Calculated properties

* gaseous PMe2(CF3): PBE0-D3(BJ) electric dipole moment 2.69 D, HOMO eigenvalue -7.35 eV, calculated HOMO-LUMO energy gap 7.06 eV, zero-point vibrational energy (ZPVE) 236.9 kJ/mol, molar entropy under standard conditions of pressure, 298 K 374 J/(mol K), harmonic wavenumber of the strongest infrared band 1185 cm-1
* LuNiB4 (space group Pbam), r2SCAN structure, axes c < a < b: r²SCAN + Boltzmann transport with a constant mean free path (remark: this method missed its lab check; the mean Hall coefficient's sign depends on the scattering that is assumed; the bands' parts of the mean Hall coefficient nearly cancel, so unequal scattering could change even its sign; so anisotropic that a polycrystal's value can lie far from the mean) normal Hall coefficient at 295 K (low field along a, negative for n-type conduction) -3.51 ×10⁻¹⁰ m³/C, ordinary RH at 295 K (H ∥ b, low-field limit, negative if electron-like) -3.68 ×10⁻¹⁰ m³/C, initial slope dρ_H/dB of the ordinary Hall resistivity at 295 K for B ∥ c (negative if electron-like) 4.18 ×10⁻¹⁰ m³/C, orientationally averaged weak-field ordinary Hall coefficient at 295 K -1.00 ×10⁻¹⁰ m³/C
* transition state of the gas-phase oxidative addition Ir(acac)(cod) + H2O → IrH(acac)(cod)(OH), singlet path; acac: acetylacetonate, cod: 1,5-cyclooctadiene: ωB97X-D3(BJ) imaginary-mode wavenumber (magnitude) 1248 cm-1, Hirshfeld charge of the first reactant fragment 0.12 e
* amorphous SiO2 with 4.1 OH per nm², reaction [C4H10O3P]* + Ru(tmm)(CO)3 → [C4H10O3P]Ru(tmm)(CO)2* + CO (Ru(tmm)(CO)3 = tricarbonyl(trimethylenemethane)ruthenium) at a full inhibitor layer of butylphosphonic acid (bound by BuPO3H2 + OH* → PC4H10O3* + H2O; 3.4 per nm²), 1.45 nm² cell: r²SCAN+rVV10 (remark: not checked against measurements; one patch of a glass that a learned potential made; the slab has a lower form) ΔE, separated reactants → adsorbed products 0.57 eV, reaction energy to the fully separated products, referenced to the separated reactants 0.86 eV
* gaseous AsOF, name: fluorooxoarsenic: binary-encounter-Bethe (BEB) theory on Hartree-Fock orbitals with an ωB97M-V threshold (remark: not checked against measurements) total cross section for ionization by electron impact at 12 eV 0.0262 Å², total cross section for ionization by electron impact at 15 eV 0.359 Å², total cross section for ionization by electron impact at 20 eV 1.26 Å², total cross section for ionization by electron impact at 30 eV 2.93 Å², total cross section for ionization by electron impact at 50 eV 4.56 Å², total cross section for ionization by electron impact at 70 eV 5.13 Å²
* H-passivated Si0.5Ge0.5(001)-2×1, except at the reaction site, pseudomorphic to Si with −2.0% in-plane strain, reaction Ge2H6(g) → GeH3* + GeH3* (dissociative adsorption) at the two atoms of one dimer (bare Ge and bare Ge), A = 2.36 nm² per surface cell: transition-state theory on HSE06-D3(BJ)//r²SCAN+rVV10 with a ωB97M-V cluster correction (remark: r2SCAN+rVV10 missed its lab check on barriers; one random arrangement of the alloy) log10 of the reaction rate per free site in s⁻¹ from the gas at 1 Torr and 400 °C -3.1, log10 of the reaction rate per free site in s⁻¹ from the gas at 1 Torr and 600 °C -2.0, log10 of the reaction rate per free site in s⁻¹ from the gas at 1 Torr and 800 °C -1.3, log10 of the reaction rate per free site in s⁻¹ from the gas at 1 Torr and 1000 °C -0.8, log10(k/s⁻¹) from the adsorbed state at 400 °C 3.6, log10(k/s⁻¹) from the adsorbed state at 600 °C 5.6
* polar orthorhombic ZrO2 (space group 29) with cation-site Ba at 3.12% and compensating O vacancies on 1.56% of the O sublattice, (001)-oriented film, ε = +1% (biaxial), one Zr31BaO63 special quasirandom structure, monodomain, x1 along the long cell axis, x3 along P referenced to fluorite: DFT-LDA (remark: not checked against measurements) piezoelectric coefficient e33 -2.03 C/m², piezoelectric coefficient e31 -1.59 C/m², piezoelectric coefficient e32 -1.95 C/m², piezoelectric coefficient e15 -0.29 C/m², piezoelectric coefficient e24 0.63 C/m²
* wet-etch step in which HF in water breaks the Ta-O bond of the Ta2O5 cluster model TaO(OH)2-OTaO(OH)2, microsolvated by 3 extra waters, 1 mol/L etchant, metal binds the entering ligand first: ωB97M-V/SMD//B3LYP-D4 (remark: this method missed its lab check; includes the metal's uptake of water; the metal may hold too few waters; forms with a further bridge, which can be much lower, were left out) ΔGRC relative to isolated reactants (T = 25 °C) -42.0 kJ/mol, relative Gibbs energy of TS1 (Ta-F formation, 25 °C, separated reactants taken as zero) -23.1 kJ/mol, free energy of intermediate 1 (bond not yet cleaved, new ligand other than water bound to the metal) at 25 °C with respect to the separated reactants -131.5 kJ/mol, ΔG(TS2, 2 H transfers) vs. separated reactants at 25 °C -56.1 kJ/mol, ΔG of the second intermediate vs. separated reactants (bond intact, new ligand other than H2O on the metal, 25 °C) -105.0 kJ/mol, G_rel of the 3rd TS (Ta-O bond-breaking step, T = 25 °C, zero at isolated reactants) -37.4 kJ/mol
* amorphous In-Ga-Zn oxide (In:Ga:Zn = 4:1:1), O atom (bonded to 2 In and 1 Ga; 2.25 Å from the defect) at interstitial H (charge +1; as a hydroxyl; nearest metals In at 2.5 Å, In at 2.6 Å, In at 2.8 Å, Ga at 3.1 Å and In at 3.1 Å): r²SCAN (remark: such values missed their lab check; a learned potential made the glass) C_Q(¹⁷O) 4.22 MHz, EFG asymmetry parameter η 0.47
* bare Ru(0001) surface, reaction [C5HF6O2]* + HfCp(NMe2)3 → NMe2* + [C5HF6O2]Hf(C5H5)(NMe2)2* (HfCp(NMe2)3 = (cyclopentadienyl)tris(dimethylamido)hafnium) at a full inhibitor layer of hexafluoroacetylacetone (enol) (bound by Hhfac → C5HO2F6* + ½ H2; 2.5 per nm²), lateral cell area 1.57 nm², under 10 Pa of gas: transition-state theory on rev-vdW-DF2//r²SCAN+rVV10 (remark: not checked against measurements; from a constrained structure, not a true saddle; with estimated vibrations) log10 of the forward rate constant from the adsorbed state (s⁻¹) at 250 °C -30.3
* Ga2O3 (space group #12), β-Ga2O3 type, a > c > b, monoclinic angle 104°, pure shear stress on the (100) plane in the [00-1] direction: r²SCAN separation of the gallium–oxygen neighbours most extended by the load when sheared to 17.5% strain 2.102 angstrom, separation of the gallium–oxygen neighbours most extended by the load when sheared to 21% strain 2.189 angstrom, separation of the gallium–oxygen neighbours most extended by the load when sheared to 21.9% strain 2.249 angstrom
* amorphous indium gallium zinc oxide with an atomic ratio of In:Ga:Zn = 3:2:1, O atom (bonded to 3 In and 1 Zn; to 2 In and 1 Zn without the defect; 2.77 Å from the defect) at an O vacancy holding one H (charge +1; as H on metal; the missing O was bonded to 2 In and 2 Ga; nearest metals Ga at 2.1 Å, In at 2.2 Å, In at 2.2 Å, Ga at 2.4 Å and In at 3.5 Å): HSE06 on r²SCAN geometries (remark: such values missed their lab check; a learned potential made the glass) C_Q(¹⁷O) 3.37 MHz
* gas-phase dissociative electron attachment e⁻ + ZrCl3(OiPr) → ZrCl2(OiPr)⁻ + Cl: PBE0-D3(BJ)//ωB97X-D3(BJ) (remark: not checked against measurements) thermochemical threshold at 0 K 4.20 eV
* the gas-phase dissociative electron attachment e⁻ + TiCp(NH2)3 → Ti(NH2)3 + Cp⁻: r²SCAN-D4//ωB97X-D3(BJ) (remark: not checked against measurements) thermochemical threshold at 0 K 1.64 eV
* t-ZrO2 (100) slab in vacuum (P42/nmc, 8 cation layers), hkl in the 3.6 × 3.6 × 5.2 Å cell setting, NH-for-O substitution at 3 per 37 Å² on each face: r²SCAN+rVV10 (remark: not checked against measurements; it may have no barrier to the lower form; sensitive to the arrangement of H; only metastable) average cation–NH bond length for NH coordinated to 3 cations on the lower-vacuum-level face 2.26 angstrom, mean net charge per NH from Bader analysis (bound to 3 cations, lower-vacuum-level face) -1.22 e, average cation–NH2 bond length for NH2 coordinated to 2 cations on the lower-vacuum-level face 2.38 angstrom, mean net charge per NH2 from Bader analysis (bound to 2 cations, lower-vacuum-level face) -0.67 e, mean bond length of oxygen with 3 cation neighbours on the face of lower vacuum level E_vac 2.15 angstrom, avg. O Bader charge (bound to 3 cations, lower-E_vac face) -1.34 e
* bare Si(100), with buckled dimers (p(2×2)), N atom (bonded to 3 H, and to Si of the surface) of intact adsorbed NH3, coverage 0.85 per nm²: r²SCAN+rVV10 d(N–H) 1.02 angstrom, length of the N-Si bond to the substrate 1.95 angstrom, height h above the top non-H atom of the adsorbate-free slab 1.2 angstrom
* clean (0001) surface of β-Si3N4, Al atom (bonded to 3 Cl, and to N of the surface) of intact adsorbed AlCl3, areal coverage of 0.67 per square nanometer: HSE06 ΔSCF on r²SCAN+rVV10 geometries (remark: its lab check passed, but had no case like this; the surface is metastable, as it has a lower form; its calibration, in a metal, may not carry over; at best metastable, as a reacted form is lower) Al 2p3/2 core ionization energy (relative to the vacuum level of the surface with no adsorbate, calibrated using one experimental peak) 81.29 eV
* bare W(110), N atom (in H7NSi3; bonded to 3 Si, and to W of the surface) of reacted trisilylamine (split into H8NSi3 (on W) and H (on W)), coverage 0.88 per nm²: RPBE ΔSCF on r²SCAN+rVV10 geometries (remark: its lab check passed, but had no case like this; other products may be lower) binding energy Eb of the nitrogen 1s level with respect to the Fermi energy after calibration to one experimental line 397.40 eV
* gaseous MnO3Cl, name: chlorotrioxomanganese: ωB97M-V//ωB97X-D3(BJ) O(2p) character of the attached electron's orbital at the anion's equilibrium geometry 70 %, Mn(3d) character of the attached electron's orbital at the anion's equilibrium geometry 28 %, √⟨r²⟩ of the excess-electron orbital at the anion's equilibrium structure 1.3 angstrom
* alpha-Al2O3 (space group #167), vacancy–vacancy defect pair (V_Al–V_O), charge -1, atom: Al with 6 O at 1.83 to 1.98 Å, 2.4 Å from the defect: r²SCAN ΔSCF (remark: such values missed their lab check, which had only other elements) Al 2p core-level shift relative to the perfect crystal -1.14 eV, initial-state contribution to the Al 2p core-level shift relative to the perfect crystal -1.18 eV, final-state contribution to the Al 2p core-level shift relative to the perfect crystal 0.04 eV
* amorphous InGaZnO4 (a-InGaZnO4), Ga atom (bonded to 5 O; 2.60 Å from the defect) at an O vacancy holding two H (charge +2; as one H on metal and a hydroxyl; the missing O was bonded to 3 In and 1 Zn; nearest metals Zn at 1.7 Å, In at 2.2 Å, In at 2.3 Å, In at 2.5 Å and Zn at 3.0 Å): r²SCAN (remark: such values missed their lab check; a learned potential made the glass) gallium-71 quadrupolar coupling C_Q 12.5 MHz, EFG asymmetry parameter η 0.55
* polar orthorhombic Hf0.5Zr0.5O2 (space group 29) with cation-site Ga at 6.25% and compensating O vacancies on 1.56% of the O sublattice, +2% biaxially strained (001) film, disorder represented by a single Hf15Zr15Ga2O63 SQS, concerted polarization flip via Pbcm as the oxygens pass between cations from one side of their plane to the other: HSE06 on r²SCAN+rVV10 geometries (remark: not checked against measurements) polarization switching barrier 199.6 meV per formula unit
* regular Si-O bond near the a-ZrO2/a-SiO2 interface, 1.4 Å into the amorphous SiO2 from interface 1, total charge 0, reaction: Si-O + H2 → Si-H + H-O: r²SCAN+rVV10 (remark: one path at one site in one model; the products have a lower arrangement; not checked against measurements) Ea,rev 0.99 eV, ΔE = E_final − E_initial 2.96 eV
* amorphous indium gallium zinc oxide with an atomic ratio of In:Ga:Zn = 10:1:1, O atom (neighbours Ga at 1.88 Å (which has 3 O), In at 2.10 Å (5 O), In at 2.14 Å (5 O); 2.59 Å from the defect) at an O vacancy holding one H (charge -1; as H on metal; the missing O was bonded to 3 In; nearest metals Ga at 1.6 Å, In at 2.1 Å, In at 2.1 Å, In at 2.2 Å and In at 3.9 Å): LAK on r²SCAN geometries (remark: such values missed their lab check; a learned potential made the glass; it may ionize in a larger cell; metals trap two of the electrons, and in HSE06 such forms are almost never as stable as charge +1) C_Q(¹⁷O) 4.32 MHz, EFG asymmetry parameter η 0.88
* gaseous Zr(SH)⁺, cation of: (sulfanyl)zirconium: ωB97M-V//ωB97X-D3(BJ) ground-state 2S + 1 value 3
* amorphous indium gallium zinc oxide (In:Ga:Zn = 3:1:1 in atomic ratio) with interstitial hydrogen, independent structural model 2 with 168 atoms: HSE (remark: a learned potential made the glass; not checked against measurements; the RPA puts such levels lower in energy) (+1/-1) transition level below the conduction band minimum (most stable site for each charge state, hydride only for charge -1) -1.09 eV
* amorphous indium gallium zinc oxide with an atomic ratio of In:Ga:Zn = 4:2:3, O atom (bonded to 1 In, 1 Ga and 2 Zn; 2.94 Å from the defect) at an O vacancy holding one H (charge +1; as H on metal; the missing O was bonded to 3 In; nearest metals In at 2.0 Å, In at 2.2 Å, In at 2.2 Å, Ga at 3.0 Å and Zn at 3.1 Å): HSE06 on r²SCAN geometries (remark: such values missed their lab check; a learned potential made the glass) C_Q(¹⁷O) 3.35 MHz
* polar orthorhombic (Pca21) ZrO2 with Ce on 6.25% of the cation sites, (001) film at -2% biaxial strain, one quasi-random Zr30Ce2O64 cell, single domain, axis 1 the long one and 3 along the polarization as counted from fluorite: r²SCAN+rVV10 (remark: not checked against measurements) C44 88 GPa, C55 95 GPa, C66 138 GPa
* aqueous reaction H2O + Ga(OH)2(OGa(OH)2(H2O))(H2O) → Ga(OH)3(H2O) + Ga(OH)3(H2O), solutes in molecular (undissociated) form, 1 M in pure water, implicit solvation only: ωB97M-V/SMD//B3LYP-D4 (remark: checked against only a few measurements) ΔrG(25 °C) 36.5 kJ/mol, electronic energy difference ΔEel (products minus reactants) 60.7 kJ/mol
* bare cubic TaN(100), distorted, reaction HfI4 → HfI3* + I*, lateral cell area 1.54 nm², under 10 Pa of gas: transition-state theory on optB88-vdW//r²SCAN+rVV10 (remark: r2SCAN+rVV10 missed its lab check on sticking probabilities; its electronic state is in doubt; the ideal slab's distortion is peculiar to this cell) Arrhenius activation energy for reaction from the adsorbed state (250 °C) 0.67 eV, log10 of the forward rate constant from the adsorbed state (s⁻¹) at 250 °C 6.4
* t-Hf0.5Zr0.5O2 (100) slab in vacuum (P42/nmc, 6 cation layers), clean slab, Hf and Zr on alternating planes, indexed to a 3.6 × 3.6 × 5.2 Å bulk cell: r²SCAN+rVV10 (remark: not checked against measurements; the film left that phase as it relaxed, and what it became depends on the search) ⟨M–O⟩ bond length of 3-coordinated surface O atoms 2.14 angstrom, avg. Bader charge of surface O (CN = 3) -1.31 e
* hydroxylated monoclinic HfO2(-111) surface (2.3 terminal OH/nm², 2.3 bridging OH/nm²), surface Hf atom (bonded to 6 O, and to O of the adsorbate; 1.8 Å below the adsorbate-free surface's top heavy atom; one of 2 alike) beside reacted EtCOOH (split into C3H5O2 (on Hf) and H (on O)), areal coverage of 0.76 per square nanometer: PBEsol ΔSCF on r²SCAN+rVV10 geometries (remark: its lab check passed, but had no case like this; its calibration, in a metal, may not carry over; other products may be lower; less sure for a transition metal in a compound) Hf 4f7/2 core ionization energy (relative to the vacuum level of the surface with no adsorbate, calibrated using one experimental peak) 21.08 eV